DFT results

We ran HSE06 hybrid DFT on monoclinic MoSiO4 (C2/m) and found that its magnetic moment per atom is 0.00 μB per atom.